Computed values

At the PBEsol on HSE06 geometries level, B on Si's site next to a vacancy of Si in diamond cubic Si (Fd-3m) (charge -1, spin 1, about C3v symmetry, nucleus: Si with 4 Si at 2.36 to 2.37 Å, 3.97 Å from the atom with the most spin, mean of 3 alike) shows a net spin on the atom (in its Voronoi cell) of 0.027 electrons.